First-principles data

formula  symmetry  functional  σ_abs/V for a small spherical nanoparticle in water at λ = 400–700 nm [μm²/μm³]  σ_abs/V for a small spherical nanoparticle in water at λ = 700–1350 nm [μm²/μm³]
Sr2PtCu3Ga4  P-4m2  r²SCAN  30  3.8
AgZnAl14  Amm2  r²SCAN  2.7  0.90
YbMn2Ge2  I4/mmm  r²SCAN  13  5.0
NiPd2Cu  P4/mmm  r²SCAN  18  3.9
Fe5B3  I4/mcm  r²SCAN  16  5.4
Ba3Ag4Zn2  C2/m  r²SCAN  35  6.9
ScNi2Ga  P6_3/mmc  r²SCAN  20  5.6
YScRuRh  F-43m  r²SCAN  20  6.3
Na2PtBr5  Cmcm  r2SCAN+rVV10  14  15
Mg2AgZnGa  P21/m  r²SCAN  9.1  2.9
Ca2CuAu3Ga4  P-4m2  r²SCAN  26  4.7
ZrPd3In2  P4/mmm  r²SCAN  20  5.5
Sr2CaInN  P4/mmm  r2SCAN+rVV10  16  11
RaTc2P2  I4/mmm  r²SCAN  19  7.6
La4Rh3Cu  Pmm2  r²SCAN  14  4.9
Ni6Zn5In  Immm  r²SCAN  25  5.4
SrScMg2In4  R-3m  r²SCAN  14  4.4
W3Ru  Pm-3n  r²SCAN  8.7  3.5
Cu15Zn4Ge  P4/mmm  r²SCAN  27  1.2
La6Ni4RuAl3Sn  P-6m2  r²SCAN  15  5.5
BaGdO3  R-3c  r²SCAN  18  36
TaWTe4  Cm  r2SCAN+rVV10  9.8  6.4
Ti4GaN2  Cmcm  r²SCAN  15  5.6
Fe2NiRh  Cmmm  r²SCAN  11  4.8
BaYMg4  F-43m  r²SCAN  23  5.5
ScPd2Zn9  R-3m  r²SCAN  13  4.4
Ba2PtSbN  P4/mmm  r2SCAN+rVV10  20  3.4
Sc4Rh2CuGa  R-3m  r²SCAN  20  8.7
VMo5Al2  P-4m2  r²SCAN  9.0  3.3
Y3InN2  P6_3/mmc  r²SCAN  28  7.6
PtAg4  R-3m  r²SCAN  32  1.9
MoRu3P2  Pmc21  r²SCAN  10  2.6